In$_2$SSe$_2$ [I4$_1$md] / r2SCAN / effective mass of electrons 0.24 m_e
MgHgZn2S4 [P3m1] / HSE03 / effective mass of electrons 0.19 m_e
Pb$_2$Sn$_2$HgSe$_5$ [Cm] / PBEsol (remark: doubtful: the gap is so narrow that the bands may be inverted) / effective mass of electrons 0.17 m_e
Pb4SSeTe2 [No. 160] / PBEsol / effective mass of electrons 0.60 m_e
Al$_3$P$_2$As [Imm2] / PBEsol (remark: doubtful) / effective mass of electrons 0.31 m_e
ScIn$_3$S$_6$ [R3] / TASK / effective mass of electrons 0.55 m_e
Sc$_2$TaNbO$_8$ [C2] / r2SCAN / effective mass of electrons 2.35 m_e
CaTa$_2$O$_6$ [P$\bar{3}$1m] / PBEsol / effective mass of electrons 1.32 m_e
Ca$_3$SrNb$_2$O$_9$ [P$\bar{3}$m1] / AM05 / effective mass of electrons 0.88 m_e
Tl$_2$HfBr$_2$I$_4$ [C2/m] / GLLB-SC / effective mass of electrons 1.12 m_e
KLaHf$_2$O$_6$ [P4/mmm] / r2SCAN (remark: doubtful) / effective mass of electrons 0.62 m_e
CuAlBr$_4$ [I$\bar{4}$] / PBEsol / effective mass of electrons 0.33 m_e
KLiMgTe$_2$ [I$\bar{4}$m2] / LDA / effective mass of electrons 0.20 m_e
Pb$_4$CdS$_3$Se$_2$ [R3m] / LAK (remark: doubtful) / effective mass of electrons 0.28 m_e
Mg$_2$AsPSe$_6$ [R3] / rVV10 / effective mass of electrons 0.64 m_e
YIrH$_6$ [R$\bar{3}$m] / r2SCAN (remark: doubtful) / effective mass of electrons 0.66 m_e